rVV10 predicts that cadmium cyanamide (CdCN2) [C2/m, monoclinic] has a mean distance from the Cd site to its 2 nearest neighbours of 2.398 Å.